Computed values

| compound | symmetry | system | theory | Q_Bader(Fe), q = 0 [e] | Q_Bader(Fe), q = -1 [e] |
|---|---|---|---|---|---|
| ordered Ga₀.₅Al₀.₅Sb | P-4m2 | Fe dopant on an Al site (Fe_Al), an ordered alloy | r²SCAN+rVV10 | 0.56 | 0.49 |